Simulation summary

The reaction [C5H9O2]* + Ru(EtCp)2 → EtCp* + [C5H9O2]Ru(EtCp) (Ru(EtCp)2 = bis(ethylcyclopentadienyl)ruthenium) at a full inhibitor layer of pivalic acid (bound by tBuCOOH + OH* → C5H9O2* + H2O; 2.8 per nm²), less one molecule per cell, on a-SiO2 with a surface OH coverage of 4.1 per nm² (surface cell area 1.45 nm², p = 10 Pa) was studied in transition-state theory on optB88-vdW//r²SCAN+rVV10 (remark: not checked against measurements; from a constrained structure, not a true saddle; one patch of a glass that a learned potential made; the final products' energy is unknown; the slab has a lower form; with estimated vibrations), where its log10 of the net rate per site in s⁻¹ at 150 °C, ignoring competing reactions equals -49.6, its log10 of the net rate per site in s⁻¹ at 250 °C, ignoring competing reactions equals -40.5 and its log10 of the net rate per site in s⁻¹ at 350 °C, ignoring competing reactions equals -34.5. Within transition-state theory on optB88-vdW//r²SCAN+rVV10, the reaction MoOF3* + H2 → MoHF3(OH)* on β-Si3N4(0001) with 6.0 OH and 6.0 NH per nm², carrying the product of O-H* + MoOF4 → O-MoOF3* + HF (surface cell area 1.50 nm², p = 10 Pa) (remark: not checked against measurements; the precursor's own reaction is doubtful; the product can fall back, so it assumes a further step that takes 1 s; the slab has a lower form; with estimated vibrations) is found to have a log10 of the net rate per site in s⁻¹ at 150 °C, ignoring competing reactions of -26.1, a log10 of the net rate per site in s⁻¹ at 250 °C, ignoring competing reactions of -23.3, a log10 of the net rate per site in s⁻¹ at 350 °C, ignoring competing reactions of -21.5 and a log10 of the net rate per site in s⁻¹ at 450 °C, ignoring competing reactions of -20.2.